When C incorporated on the O sublattice in corundum (alumina) (charge -1, spin 1/2, about C2 symmetry) is calculated with DD-PBE0 on HSE06 geometries, the net spin magnetization summed over all Al sites is 0.10 electrons, the net spin magnetization summed over all C sites is 0.74 electrons and the net spin magnetization summed over all O sites is 0.16 electrons.